Calculated properties

crystal	space group	system	functional	remark	result
amorphous In-Ga oxide (In:Ga = 1:2)	-	O atom (bonded to 1 In and 2 Ga; 3.49 Å from the defect) at an O vacancy (charge 0; the missing O was bonded to 1 In and 3 Ga; nearest metals In at 1.8 Å, Ga at 1.9 Å, Ga at 2.3 Å, Ga at 2.3 Å and Ga at 3.2 Å)	DFT-r2SCAN	such values missed their lab check; a learned potential made the glass	C_Q (e²qQ/h) of ¹⁷O 4.83 MHz; electric field gradient asymmetry parameter 0.61
zinc-blende InAs	F-43m	Bi on As's site, with the pure elements as reservoirs	r2SCAN+rVV10 with HSE06 band edges	not checked against measurements	defect formation energy E^f for a mid-gap Fermi level 0.97 eV; equilibrium charge state for a mid-gap Fermi level 0.00 e
the gas-phase insertion SiH2Cl2 + SiH2 → SiH3SiHCl2	-	-	r2SCAN-D4//ωB97X-D3(BJ)	-	298 K reaction enthalpy -249.8 kJ mol⁻¹
Cl atom transfer from adsorbed MoOCl to the Si-terminated Mo₅Si₃(110) surface, leaving MoO*	-	-	r2SCAN+rVV10//rev-vdW-DF2	this method puts whole depositions too far uphill	reaction energy for separately adsorbed reactants and products 0.19 eV
wurtzite AlN with 16.7% Yb on the cation sublattice	-	zero external stress, random alloy modelled by one Al₄₀Yb₈N₄₈ SQS	DFT (LDA)	-	static dielectric constant perpendicular to c at fixed strain 9.00; static dielectric tensor component ε_33 at fixed strain 11.26
α-aluminium oxide	#167	pair made of an aluminum vacancy and a magnesium-for-aluminum substitution, charge -1, spin 1/2, about C1 symmetry, nucleus: Al with 6 O at 1.76 to 2.08 Å, 1.92 Å from the atom with the most spin	DFT-HSE06	the ground state is unsure; the isotropic part lacks core polarization	smallest-magnitude principal value of the ²⁷Al hyperfine tensor -13.2 MHz; aluminum-27 A-tensor principal value ranked second by magnitude -17.1 MHz; largest-magnitude principal value of the ²⁷Al hyperfine tensor -17.2 MHz
the gas-phase dissociative electron attachment e⁻ + SnH(OMe)2 → SnH(OMe)⁻ + OCH3	-	-	r2SCAN-D4//ωB97X-D3(BJ)	not checked against measurements	thermochemical threshold at 0 K 0.75 eV
one Nb atom on free-standing graphene with a six-atom hole (one ring) whose 6 rim atoms each carry one F	-	-	r2SCAN+rVV10	this method missed its lab check	transition-state energy relative to the isolated atom, for passage through the sheet -1.18 eV; energy relative to bulk Nb at the transition state for passing through 5.58 eV; transition-state energy for passing through the sheet, relative to an adatom on the pristine sheet 0.06 eV